Relaxed structures from a DFT study of AlH(CH3)2 adsorbed on Al/Sc-terminated Al3Sc(111) precovered with 3.0 (Cp) per nm²

They can include metastable forms and reference structures, such as a clean host or a free molecule. Learned potentials proposed many of the starting structures, and made any amorphous part.

A slab (Al85C32H37Sc28), relaxed in rev-vdW-DF2 with the first 56 atoms held:
182
Lattice="15.3199 0 0 -7.66 13.2674 0 0 0 27.5" pbc="T T F"
Sc 0 0 6
Al 7.66 0 6
Al 2.736 0.948 6
Al 10.396 0.948 6
Sc 5.471 1.895 6
Al 13.131 1.895 6
Al 0.547 2.843 6
Al 8.207 2.843 6
Al 3.283 3.791 6
Sc 10.943 3.791 6
Al -1.641 4.738 6
Al 6.019 4.738 6
Sc 1.094 5.686 6
Al 8.754 5.686 6
Al -3.83 6.634 6
Al 3.83 6.634 6
Al -1.094 7.581 6
Sc 6.566 7.581 6
Al 1.641 8.529 6
Al 9.301 8.529 6
Sc -3.283 9.477 6
Al 4.377 9.477 6
Al -0.547 10.424 6
Al 7.113 10.424 6
Al -5.471 11.372 6
Sc 2.189 11.372 6
Al -2.736 12.32 6
Al 4.924 12.32 6
Al 6.019 0.316 8.364
Al 13.678 0.316 8.364
Al 1.094 1.264 8.364
Sc 8.754 1.264 8.364
Al 3.83 2.211 8.364
Al 11.49 2.211 8.364
Sc -1.094 3.159 8.364
Al 6.566 3.159 8.364
Al 1.641 4.107 8.364
Al 9.301 4.107 8.364
Sc 4.377 5.054 8.364
Al 12.037 5.054 8.364
Al -0.547 6.002 8.364
Al 7.113 6.002 8.364
Al 2.189 6.95 8.364
Sc 9.848 6.95 8.364
Al -2.736 7.897 8.364
Al 4.924 7.897 8.364
Sc 0 8.845 8.364
Al 7.66 8.845 8.364
Al -4.924 9.793 8.364
Al 2.736 9.793 8.364
Al -2.189 10.74 8.364
Sc 5.471 10.74 8.364
Al 0.547 11.688 8.364
Al 8.207 11.688 8.364
Sc -4.377 12.636 8.364
Al 3.283 12.636 8.364
Sc 12.018 0.639 10.682
Al 7.094 1.583 10.748
Sc 2.207 2.543 10.703
Sc 7.66 4.428 10.732
Sc -2.163 6.297 10.715
Sc 3.297 8.239 10.715
Sc 8.748 10.091 10.671
Sc -1.127 12.013 10.724
Al 4.334 0.636 10.759
Al -0.546 1.561 10.834
Al 9.855 2.556 10.789
Al 12.569 3.446 10.818
Al 4.912 3.55 10.844
Al 0.019 4.401 10.843
Al 2.697 5.419 10.761
Al 10.411 5.374 10.84
Al 5.478 6.35 10.834
Al 0.554 7.274 10.805
Al 8.184 7.285 10.788
Al -4.344 8.231 10.796
Al -1.661 9.18 10.782
Al 6.037 9.184 10.827
Al 1.112 10.132 10.789
Al 3.819 11.099 10.803
Al 6.578 12.045 10.752
Al -6.049 12.949 10.805
Al 1.631 12.956 10.809
Al -3.869 11.06 10.851
Al 10.349 1.021 13.021
Al 8.173 2.759 13.049
Al 8.749 5.814 13.043
Al -1.082 7.685 13.031
Al 9.399 8.533 13.044
Al 4.42 9.607 13.039
Al -0.472 10.39 13.038
Al 7.655 0.061 13.075
Al 0.533 2.719 13.123
Al 3.224 3.883 13.059
Al -1.686 4.617 13.06
Al 3.85 6.606 13.106
Al -3.834 6.71 13.109
Al 1.612 8.58 13.078
Al 7.135 10.656 13.054
Al -5.582 11.454 13.145
Al -2.851 12.42 13.073
Al 5.083 12.393 13.102
Al 2.62 0.869 13.155
Sc 5.4 1.924 13.221
Al 13.185 1.866 13.224
Al 6.07 4.804 13.241
Sc 1.02 5.707 13.57
Sc 6.594 7.714 13.618
Sc 2.216 11.45 13.617
Sc 10.866 3.85 13.673
Sc -3.241 9.58 13.68
Sc 0.011 0.05 14.404
H 3.828 2.77 14.399
H 5.962 0.793 15.243
Al 5.202 3.519 15.457
H 7.971 9.938 15.547
H 8.359 4.606 15.637
C 7.361 9.041 15.626
H -0.802 4.028 15.651
C 9.403 4.307 15.712
C -0.055 4.816 15.667
C -0.314 6.214 15.668
H -1.302 6.669 15.671
C 5.94 9.01 15.685
H 5.289 9.874 15.658
C -2.228 10.707 15.733
H -1.474 11.489 15.684
C 2.63 12.76 15.743
H 10.614 0.527 15.756
C 9.874 2.974 15.841
C 1.345 4.624 15.807
C 10.52 5.176 15.825
H 10.484 6.26 15.831
C 0.93 6.886 15.822
C 7.832 7.719 15.839
C -3.63 10.922 15.804
C 3.494 11.639 15.792
H 4.577 11.7 15.828
H -4.115 11.895 15.792
C 1.29 12.29 15.834
C 5.791 1.647 15.931
H 9.242 2.091 15.875
H 1.85 3.667 15.911
C 1.947 5.906 15.905
H 8.871 7.424 15.937
C 5.539 7.672 15.918
H 1.075 7.958 15.929
H -1.023 8.832 15.941
C -1.993 9.314 15.882
C 2.694 10.469 15.895
C 1.336 10.876 15.93
H 0.401 12.911 15.927
C 11.282 3.022 16.017
C 11.678 4.385 16.01
C 6.709 6.876 16.015
C -3.244 8.67 16.038
H 3.056 9.45 16.02
C -4.259 9.663 15.986
H 3.001 6.09 16.071
H 4.518 7.34 16.069
H -5.319 9.492 16.144
H 0.482 10.226 16.085
H 11.943 2.177 16.187
H -2.643 4.763 16.201
H -3.388 7.614 16.247
H 6.739 5.823 16.27
C 1.213 0.544 16.528
H 2.221 0.954 16.495
H 6.74 1.782 16.48
C 14.245 0.376 16.628
C 0.007 1.291 16.562
H -0.071 2.372 16.587
H -6.089 11.605 16.617
C 7.12 12.332 16.634
C -6.787 12.435 16.574
H 13.191 0.627 16.707
H 5.028 1.3 16.651
H 6.559 11.409 16.737
C 4.697 4.322 17.189
H 4.575 5.407 17.256
H 3.769 3.852 17.556
H 5.493 4.039 17.9

A slab (Al85C32H37Sc28), relaxed in rev-vdW-DF2 with the first 56 atoms held:
182
Lattice="15.3199 0 0 -7.66 13.2674 0 0 0 27.5" pbc="T T F"
Sc 0 0 6
Al 7.66 0 6
Al 2.736 0.948 6
Al 10.396 0.948 6
Sc 5.471 1.895 6
Al 13.131 1.895 6
Al 0.547 2.843 6
Al 8.207 2.843 6
Al 3.283 3.791 6
Sc 10.943 3.791 6
Al -1.641 4.738 6
Al 6.019 4.738 6
Sc 1.094 5.686 6
Al 8.754 5.686 6
Al -3.83 6.634 6
Al 3.83 6.634 6
Al -1.094 7.581 6
Sc 6.566 7.581 6
Al 1.641 8.529 6
Al 9.301 8.529 6
Sc -3.283 9.477 6
Al 4.377 9.477 6
Al -0.547 10.424 6
Al 7.113 10.424 6
Al -5.471 11.372 6
Sc 2.189 11.372 6
Al -2.736 12.32 6
Al 4.924 12.32 6
Al 6.019 0.316 8.364
Al 13.678 0.316 8.364
Al 1.094 1.264 8.364
Sc 8.754 1.264 8.364
Al 3.83 2.211 8.364
Al 11.49 2.211 8.364
Sc -1.094 3.159 8.364
Al 6.566 3.159 8.364
Al 1.641 4.107 8.364
Al 9.301 4.107 8.364
Sc 4.377 5.054 8.364
Al 12.037 5.054 8.364
Al -0.547 6.002 8.364
Al 7.113 6.002 8.364
Al 2.189 6.95 8.364
Sc 9.848 6.95 8.364
Al -2.736 7.897 8.364
Al 4.924 7.897 8.364
Sc 0 8.845 8.364
Al 7.66 8.845 8.364
Al -4.924 9.793 8.364
Al 2.736 9.793 8.364
Al -2.189 10.74 8.364
Sc 5.471 10.74 8.364
Al 0.547 11.688 8.364
Al 8.207 11.688 8.364
Sc -4.377 12.636 8.364
Al 3.283 12.636 8.364
Sc 12.036 0.653 10.664
Sc 2.204 2.525 10.692
Sc 7.668 4.402 10.711
Sc -2.164 6.311 10.75
Sc 3.31 8.223 10.697
Sc 8.751 10.097 10.732
Sc -1.138 12.003 10.698
Al 4.353 0.638 10.834
Al 7.104 1.55 10.797
Al -0.52 1.554 10.768
Al 9.874 2.52 10.806
Al 4.936 3.454 10.792
Al 12.582 3.454 10.807
Al 0.033 4.403 10.821
Al 2.701 5.377 10.763
Al 10.404 5.367 10.829
Al 5.496 6.343 10.783
Al 0.574 7.281 10.843
Al 8.195 7.271 10.808
Al -4.399 8.181 10.769
Al -1.598 9.17 10.761
Al 1.118 10.146 10.847
Al -3.884 11.092 10.783
Al 3.812 11.112 10.803
Al 6.567 12.049 10.834
Al -6.065 12.941 10.83
Al 1.642 12.922 10.758
Al 6.019 9.207 10.875
Al 10.351 0.802 13.049
Al 8.252 2.743 13.022
Al 3.304 3.843 13.013
Al -1.595 4.595 13.033
Al 5.978 4.776 13.038
Al 3.812 6.559 12.994
Al 2.587 0.842 13.148
Al 13.28 1.768 13.061
Al 0.527 2.675 13.144
Al 8.767 5.754 13.107
Al -3.854 6.679 13.145
Al -1.07 7.683 13.123
Al 1.645 8.642 13.138
Sc -3.272 9.485 13.096
Al 4.255 9.663 13.085
Al 7.135 10.626 13.124
Al -2.831 12.282 13.1
Al 0.099 13.218 13.063
Al 9.359 8.503 13.162
Al -0.533 10.432 13.192
Al 4.91 12.339 13.256
Sc 5.469 1.895 13.476
Sc 10.95 3.749 13.506
Sc 6.493 7.636 13.512
Al -5.498 11.342 13.458
Sc 1.06 5.685 13.577
Sc 2.099 11.374 14.257
Sc 7.613 13.245 14.459
H -2.863 9.405 15.022
H 3.913 7.596 15.543
C 5.716 8.907 15.545
H 5.27 9.898 15.521
H 11.072 1.321 15.624
C 11.033 2.407 15.629
C 4.995 7.681 15.563
C 5.454 0.678 15.662
H 3.286 1.229 15.743
C 4.323 1.541 15.686
C 6.618 1.487 15.686
C 6.211 2.849 15.705
C 4.79 2.877 15.717
H 13.187 2.936 15.699
C 9.862 3.207 15.731
C 12.156 3.272 15.666
C 7.092 8.612 15.742
H -2.238 12.863 15.746
H 7.635 1.119 15.761
H 8.848 2.839 15.847
H 6.867 3.711 15.808
H 4.168 3.76 15.824
H -0.94 4.441 15.846
C 1.292 4.523 15.806
C 10.266 4.561 15.819
C 11.684 4.609 15.77
C -0.035 5.03 15.766
C 0.028 6.449 15.77
C 5.925 6.631 15.79
C 1.401 6.818 15.822
Al -4.255 9.886 15.838
H 1.575 3.475 15.884
H -3.033 5.505 15.905
C 2.175 5.633 15.851
H 5.68 5.584 15.938
H -0.82 7.127 15.854
C 7.213 7.205 15.901
H 1.78 7.83 15.919
H 7.892 9.339 15.859
H 9.617 5.412 15.988
H 3.252 5.586 15.975
H 8.127 6.68 16.148
H 10.205 7.43 16.162
H 0.467 9.487 16.272
C 1.123 10.352 16.329
C 0.689 11.699 16.314
H -0.345 12.025 16.254
H 9.485 0.344 16.55
C 13.933 0.352 16.526
H 12.9 0.676 16.469
C 2.534 10.346 16.485
C 1.829 12.529 16.46
C -0.253 1.198 16.631
H 3.17 9.471 16.59
H 6.105 11.387 16.557
C 2.971 11.694 16.564
C 6.726 12.276 16.572
C 0.896 0.375 16.745
H -0.263 2.283 16.682
H 3.991 12.027 16.728
C 8.135 12.29 16.708
C 10.376 8.299 16.812
H -6.541 11.423 16.817
H -4.123 12.369 16.827
H 1.91 0.717 16.925
C -3.901 11.343 17.144
H 9.477 8.469 17.424
H -2.833 11.312 17.428
H -4.133 8.027 17.515
H -4.474 11.151 18.066

A slab (Al85C32H37Sc28), relaxed in rev-vdW-DF2 with the first 56 atoms held:
182
Lattice="15.3199 0 0 -7.66 13.2674 0 0 0 27.5" pbc="T T F"
Sc 0 0 6
Al 7.66 0 6
Al 2.736 0.948 6
Al 10.396 0.948 6
Sc 5.471 1.895 6
Al 13.131 1.895 6
Al 0.547 2.843 6
Al 8.207 2.843 6
Al 3.283 3.791 6
Sc 10.943 3.791 6
Al -1.641 4.738 6
Al 6.019 4.738 6
Sc 1.094 5.686 6
Al 8.754 5.686 6
Al -3.83 6.634 6
Al 3.83 6.634 6
Al -1.094 7.581 6
Sc 6.566 7.581 6
Al 1.641 8.529 6
Al 9.301 8.529 6
Sc -3.283 9.477 6
Al 4.377 9.477 6
Al -0.547 10.424 6
Al 7.113 10.424 6
Al -5.471 11.372 6
Sc 2.189 11.372 6
Al -2.736 12.32 6
Al 4.924 12.32 6
Al 6.019 0.316 8.364
Al 13.678 0.316 8.364
Al 1.094 1.264 8.364
Sc 8.754 1.264 8.364
Al 3.83 2.211 8.364
Al 11.49 2.211 8.364
Sc -1.094 3.159 8.364
Al 6.566 3.159 8.364
Al 1.641 4.107 8.364
Al 9.301 4.107 8.364
Sc 4.377 5.054 8.364
Al 12.037 5.054 8.364
Al -0.547 6.002 8.364
Al 7.113 6.002 8.364
Al 2.189 6.95 8.364
Sc 9.848 6.95 8.364
Al -2.736 7.897 8.364
Al 4.924 7.897 8.364
Sc 0 8.845 8.364
Al 7.66 8.845 8.364
Al -4.924 9.793 8.364
Al 2.736 9.793 8.364
Al -2.189 10.74 8.364
Sc 5.471 10.74 8.364
Al 0.547 11.688 8.364
Al 8.207 11.688 8.364
Sc -4.377 12.636 8.364
Al 3.283 12.636 8.364
Sc 12.006 0.634 10.704
Sc 2.206 2.541 10.687
Sc 7.648 4.434 10.694
Sc -2.156 6.299 10.735
Sc 3.299 8.25 10.719
Sc 8.772 10.085 10.69
Al 1.609 12.978 10.73
Al 4.36 0.65 10.815
Al -0.537 1.55 10.775
Al 7.084 1.576 10.797
Al 9.843 2.544 10.804
Al 12.563 3.44 10.79
Al 4.928 3.464 10.797
Al 0.022 4.395 10.839
Al 2.714 5.404 10.784
Al 10.416 5.351 10.812
Al 5.466 6.353 10.799
Al 0.571 7.249 10.804
Al 8.198 7.264 10.799
Al -4.339 8.206 10.803
Al -1.67 9.176 10.785
Al 6.042 9.187 10.835
Al 1.052 10.064 10.804
Al -3.847 11.051 10.837
Al 3.885 11.074 10.752
Sc -1.11 12.002 10.753
Al 6.582 12.045 10.806
Al -6.048 12.957 10.793
Al 10.306 0.906 13.047
Al 8.182 2.797 13.038
Al 3.274 3.889 13.013
Al -1.676 4.585 13.027
Al 5.956 4.795 13.031
Al -1.046 7.696 13.028
Al 9.366 8.457 13.004
Al 2.595 0.878 13.129
Al 13.274 1.787 13.107
Al 0.517 2.664 13.112
Al 8.817 5.701 13.071
Al 3.806 6.602 13.096
Al 11.466 6.593 13.123
Al 4.399 9.602 13.116
Al 7.127 10.6 13.095
Sc 2.21 11.405 13.072
Al -5.584 11.477 13.129
Al -2.846 12.378 13.063
Al 7.7 0.036 13.157
Al 1.668 8.591 13.217
Al -0.447 10.441 13.245
Al 4.985 12.343 13.225
Sc 6.578 7.618 13.527
Sc 5.404 1.944 13.572
Sc 10.928 3.696 13.628
Sc 1.013 5.677 13.575
Sc -3.282 9.505 13.596
Sc 7.634 13.233 14.425
H 2.52 11.749 14.999
H 10.927 1.065 15.626
C 10.903 2.155 15.648
H -0.784 3.821 15.578
C -0.089 4.651 15.618
C -0.433 6.03 15.627
H -1.442 6.432 15.584
C 7.245 8.792 15.645
H 7.772 9.741 15.64
H 3.004 1.895 15.748
C 4.086 1.992 15.737
C 4.814 3.209 15.706
H 4.389 4.211 15.718
C 7.829 7.499 15.723
C 5.833 8.643 15.71
C -3.895 10.674 15.746
H 8.722 2.569 15.791
C 6.194 2.889 15.779
C 9.733 2.957 15.758
C 12.026 3.013 15.802
C 1.313 4.544 15.815
C 6.777 6.552 15.819
C 0.756 6.772 15.848
C 5.549 7.26 15.818
H 8.89 7.275 15.788
C -4.503 9.395 15.807
H 5.108 9.448 15.782
C -2.487 10.491 15.77
Al 1.521 10.674 15.822
H -1.735 11.27 15.83
H -4.421 11.625 15.765
C 5.017 0.923 15.853
C 6.319 1.479 15.879
H 13.055 2.681 15.87
H 1.867 3.619 15.938
H 7.009 3.601 15.854
C -3.473 8.419 15.887
C -2.229 9.097 15.869
H 9.754 9.204 15.901
H 7.246 0.931 16.023
C 10.133 4.3 15.964
C 11.553 4.337 15.986
H 6.894 5.486 15.977
C 1.829 5.857 15.966
H 4.567 6.825 15.966
H -3.626 7.352 16.026
H 0.829 7.846 15.982
H -1.249 8.65 15.998
H -2.892 13.144 15.997
H 9.47 5.142 16.145
H 12.17 5.202 16.206
H 2.851 6.112 16.22
H 3.065 8.535 16.256
H 6.101 11.329 16.474
C 6.786 12.171 16.52
C 14.069 0.268 16.571
H 13.047 0.635 16.58
H 8.805 11.205 16.642
C 8.2 12.105 16.592
C 1.038 0.161 16.679
C -0.069 1.049 16.667
H 2.082 0.433 16.807
H -0.017 2.129 16.775
C 2.583 9.331 16.838
H -0.295 12.389 16.834
C 0.375 11.585 17.16
H 3.388 9.905 17.335
H 1.999 8.86 17.645
H -0.225 10.865 17.74
H 1.092 12.036 17.873

A slab (Al85C32H37Sc28), relaxed in rev-vdW-DF2 with the first 56 atoms held:
182
Lattice="15.3199 0 0 -7.66 13.2674 0 0 0 27.5" pbc="T T F"
Sc 0 0 6
Al 7.66 0 6
Al 2.736 0.948 6
Al 10.396 0.948 6
Sc 5.471 1.895 6
Al 13.131 1.895 6
Al 0.547 2.843 6
Al 8.207 2.843 6
Al 3.283 3.791 6
Sc 10.943 3.791 6
Al -1.641 4.738 6
Al 6.019 4.738 6
Sc 1.094 5.686 6
Al 8.754 5.686 6
Al -3.83 6.634 6
Al 3.83 6.634 6
Al -1.094 7.581 6
Sc 6.566 7.581 6
Al 1.641 8.529 6
Al 9.301 8.529 6
Sc -3.283 9.477 6
Al 4.377 9.477 6
Al -0.547 10.424 6
Al 7.113 10.424 6
Al -5.471 11.372 6
Sc 2.189 11.372 6
Al -2.736 12.32 6
Al 4.924 12.32 6
Al 6.019 0.316 8.364
Al 13.678 0.316 8.364
Al 1.094 1.264 8.364
Sc 8.754 1.264 8.364
Al 3.83 2.211 8.364
Al 11.49 2.211 8.364
Sc -1.094 3.159 8.364
Al 6.566 3.159 8.364
Al 1.641 4.107 8.364
Al 9.301 4.107 8.364
Sc 4.377 5.054 8.364
Al 12.037 5.054 8.364
Al -0.547 6.002 8.364
Al 7.113 6.002 8.364
Al 2.189 6.95 8.364
Sc 9.848 6.95 8.364
Al -2.736 7.897 8.364
Al 4.924 7.897 8.364
Sc 0 8.845 8.364
Al 7.66 8.845 8.364
Al -4.924 9.793 8.364
Al 2.736 9.793 8.364
Al -2.189 10.74 8.364
Sc 5.471 10.74 8.364
Al 0.547 11.688 8.364
Al 8.207 11.688 8.364
Sc -4.377 12.636 8.364
Al 3.283 12.636 8.364
Sc 12.017 0.644 10.718
Sc 2.176 2.518 10.678
Sc 7.669 4.441 10.678
Sc -2.19 6.319 10.689
Al 8.193 7.279 10.739
Sc 8.762 10.124 10.744
Sc -1.079 11.992 10.687
Al 4.408 0.648 10.806
Al -0.547 1.574 10.806
Al 7.091 1.6 10.778
Al 9.83 2.553 10.816
Al 4.936 3.46 10.821
Al 12.563 3.49 10.797
Al 0.018 4.458 10.763
Al 2.729 5.332 10.813
Al 10.398 5.375 10.802
Al 5.477 6.284 10.759
Al 0.548 7.261 10.826
Al -4.367 8.244 10.788
Sc 3.3 8.189 10.755
Al -1.665 9.158 10.799
Al 1.111 10.129 10.804
Al 3.792 11.096 10.774
Al 6.573 12.034 10.844
Al -6.034 12.983 10.801
Al 1.616 12.963 10.83
Al 6.004 9.24 10.861
Al -3.808 11.076 10.853
Al 13.149 1.973 13.045
Al 0.513 2.944 12.992
Al 8.751 5.746 13.036
Al 3.905 6.465 13.041
Al 11.447 6.701 13.037
Al 9.277 8.44 13.045
Al -0.605 10.359 13.045
Al 7.548 0.154 13.091
Al 2.917 0.996 13.123
Al 10.303 1.01 13.069
Al 8.111 2.815 13.113
Al 3.394 3.692 13.124
Al -1.577 4.722 13.055
Al -1.118 7.635 13.13
Al 1.58 8.583 13.053
Al 4.316 9.57 13.109
Al -5.462 11.534 13.053
Al 4.951 12.29 13.119
Al 6.009 4.676 13.187
Sc 6.52 7.591 13.22
Al -2.691 12.482 13.158
Al 7.174 10.492 13.252
Sc 10.937 3.851 13.582
Sc 1.153 5.733 13.631
Sc 2.11 11.428 13.609
Sc 0.031 0.123 13.67
Sc -3.371 9.542 13.668
Sc 5.521 1.977 14.386
H 4.941 8.449 14.416
H 7.076 6.466 15.238
Al 6.319 9.196 15.459
H 1.473 2.316 15.567
H -5.851 10.428 15.609
C -0.584 1.438 15.745
C 0.835 1.443 15.663
H -1.231 2.307 15.709
C 11.237 5.158 15.742
C 2.501 6.181 15.739
C -4.824 10.077 15.691
C 0.777 11.968 15.693
H -0.226 12.389 15.669
C 10.006 3.225 15.844
C 12.139 4.067 15.811
C 9.914 4.638 15.762
C 2.036 4.841 15.833
H 9 5.226 15.825
H 11.516 6.204 15.788
H 3.542 6.501 15.757
C 1.367 7.035 15.794
C -4.426 8.722 15.836
H 0.365 9.778 15.794
C 1.091 10.585 15.766
C -3.663 10.888 15.806
H -3.635 11.972 15.789
C 1.997 12.694 15.796
C 1.287 0.113 15.873
H 9.756 0.506 15.855
H 9.165 2.546 15.936
C 11.38 2.867 15.864
H 2.663 3.958 15.893
H -2.104 4.16 15.902
C 0.207 6.224 15.92
C 6.905 7.319 15.927
H 10.218 7.872 15.875
H 1.393 8.115 15.86
C 2.497 10.454 15.9
C 3.051 11.76 15.92
C 14.317 0.109 15.987
H 11.775 1.862 15.993
C 0.625 4.871 15.953
C -3.02 8.698 16.027
H 3.049 9.529 16.046
C -2.551 10.038 16.01
H -5.336 13.071 15.953
H -0.009 4.008 16.122
H -0.811 6.577 16.053
H 4.099 11.99 16.06
C 7.812 12.559 16.071
H -2.417 7.82 16.237
H -1.534 10.365 16.201
H 5.633 13.064 16.155
H 7.822 11.507 16.329
C 6.506 3.04 16.436
H 7.271 3.807 16.357
H 4.646 4.257 16.439
C 5.112 3.276 16.481
H 7.851 7.45 16.481
H 7.678 1.141 16.614
C 6.718 1.644 16.56
C 4.455 2.026 16.636
H 6.14 6.971 16.645
C 5.452 1.017 16.684
H 3.386 1.868 16.754
H -2.373 13.223 16.854
C 5.803 9.992 17.189
H 5.562 11.059 17.228
H 4.948 9.434 17.605
H 6.649 9.822 17.878

A slab (Al85C32H37Sc28), relaxed in rev-vdW-DF2 with the first 56 atoms held:
182
Lattice="15.3199 0 0 -7.66 13.2674 0 0 0 27.5" pbc="T T F"
Sc 0 0 6
Al 7.66 0 6
Al 2.736 0.948 6
Al 10.396 0.948 6
Sc 5.471 1.895 6
Al 13.131 1.895 6
Al 0.547 2.843 6
Al 8.207 2.843 6
Al 3.283 3.791 6
Sc 10.943 3.791 6
Al -1.641 4.738 6
Al 6.019 4.738 6
Sc 1.094 5.686 6
Al 8.754 5.686 6
Al -3.83 6.634 6
Al 3.83 6.634 6
Al -1.094 7.581 6
Sc 6.566 7.581 6
Al 1.641 8.529 6
Al 9.301 8.529 6
Sc -3.283 9.477 6
Al 4.377 9.477 6
Al -0.547 10.424 6
Al 7.113 10.424 6
Al -5.471 11.372 6
Sc 2.189 11.372 6
Al -2.736 12.32 6
Al 4.924 12.32 6
Al 6.019 0.316 8.364
Al 13.678 0.316 8.364
Al 1.094 1.264 8.364
Sc 8.754 1.264 8.364
Al 3.83 2.211 8.364
Al 11.49 2.211 8.364
Sc -1.094 3.159 8.364
Al 6.566 3.159 8.364
Al 1.641 4.107 8.364
Al 9.301 4.107 8.364
Sc 4.377 5.054 8.364
Al 12.037 5.054 8.364
Al -0.547 6.002 8.364
Al 7.113 6.002 8.364
Al 2.189 6.95 8.364
Sc 9.848 6.95 8.364
Al -2.736 7.897 8.364
Al 4.924 7.897 8.364
Sc 0 8.845 8.364
Al 7.66 8.845 8.364
Al -4.924 9.793 8.364
Al 2.736 9.793 8.364
Al -2.189 10.74 8.364
Sc 5.471 10.74 8.364
Al 0.547 11.688 8.364
Al 8.207 11.688 8.364
Sc -4.377 12.636 8.364
Al 3.283 12.636 8.364
Sc 12.031 0.634 10.673
Sc 2.204 2.551 10.688
Sc 7.661 4.422 10.722
Sc -2.184 6.288 10.72
Al 8.25 7.256 10.749
Sc 3.289 8.241 10.736
Sc 8.761 10.1 10.704
Sc -1.118 12.01 10.707
Al 4.357 0.66 10.831
Al -0.534 1.55 10.77
Al 7.108 1.578 10.808
Al 9.878 2.537 10.786
Al 12.586 3.445 10.818
Al 4.949 3.459 10.789
Al 0.035 4.409 10.804
Al 2.734 5.391 10.817
Al 10.399 5.359 10.811
Al 5.447 6.301 10.752
Al 0.539 7.242 10.796
Al -4.364 8.234 10.798
Al -1.666 9.158 10.813
Al 6.026 9.223 10.758
Al 1.091 10.117 10.82
Al -3.858 11.059 10.842
Al 1.659 12.92 10.782
Al -6.037 12.979 10.806
Al 3.846 11.081 10.853
Al 6.593 12.023 10.853
Al 7.741 0.001 13.045
Al 8.301 2.789 13.02
Al 3.373 3.82 13.021
Al -1.567 4.626 13.026
Al 11.424 6.681 13.047
Sc 6.578 7.602 13.044
Al 1.54 8.489 13.037
Al 10.365 0.914 13.054
Al 13.253 1.792 13.097
Al 0.5 2.685 13.089
Al 5.992 4.837 13.139
Al -1.095 7.615 13.12
Al 9.245 8.469 13.103
Al 4.514 9.499 13.132
Al -0.578 10.37 13.071
Al -5.607 11.525 13.105
Al -2.836 12.371 13.077
Al 2.655 0.936 13.188
Al 8.735 5.745 13.166
Al 3.906 6.646 13.153
Al 5.042 12.353 13.158
Al 7.13 10.466 13.298
Sc 5.54 1.919 13.582
Sc 10.98 3.804 13.56
Sc 1.12 5.643 13.585
Sc -3.356 9.523 13.633
Sc 2.201 11.3 13.606
Sc 15.299 0.005 14.391
H 7.878 1.071 15.7
C 6.883 1.507 15.7
C 6.582 2.896 15.692
H 2.675 3.691 15.684
H 7.297 3.715 15.702
H -1.919 3.886 15.73
C 12.318 3.869 15.697
C 0.581 4.427 15.732
C 1.993 4.535 15.681
C 11.471 5.005 15.744
H 3.029 8.891 15.675
C -4.772 9.866 15.721
C 2.647 9.911 15.689
H -5.834 10.103 15.707
C 5.667 0.792 15.834
H 11.865 1.683 15.817
C 11.503 2.707 15.76
C 5.177 3.035 15.84
H 0.035 3.49 15.754
C 10.129 4.548 15.848
C 2.334 5.912 15.808
H 11.808 6.034 15.815
C -4.223 8.562 15.828
H 0.428 9.636 15.781
C 1.284 10.305 15.76
C -3.71 10.8 15.796
C 3.444 11.081 15.804
H -3.818 11.88 15.816
C 4.609 1.738 15.921
C 10.153 3.131 15.864
C 0.043 5.734 15.871
H 3.341 6.314 15.909
C 1.128 6.646 15.926
H 10.509 7.652 15.904
H 4.529 11.089 15.854
C 1.238 11.713 15.909
C 2.576 12.195 15.936
H 9.298 2.483 16.022
H 4.664 3.984 15.959
H 9.252 5.177 15.988
H -1.005 5.98 16.019
C -2.818 8.679 15.956
C -2.494 10.073 15.962
H -1.495 10.504 15.995
H -2.077 12.986 15.963
H 3.562 1.499 16.094
H 1.046 7.709 16.125
H -2.109 7.871 16.114
H 0.339 12.298 16.073
H 2.874 13.226 16.107
C 6.397 13.049 16.545
C 0.73 0.917 16.593
C 14.642 1.072 16.557
H 14.094 2.008 16.606
H 7.321 11.01 16.604
C 7.443 12.091 16.572
C -6.644 12.796 16.602
H 5.332 12.841 16.571
H 1.455 1.724 16.657
H -5.659 12.348 16.682
H -0.033 8.995 18.17
H -1.004 12.207 18.286
H -2.733 12.613 18.434
H -1.197 7.677 18.471
Al -2.411 10.009 18.531
C -0.933 8.712 18.74
H -3.924 9.545 18.779
C -1.95 11.915 18.771
H -0.623 8.689 19.8
H -1.81 12.103 19.85
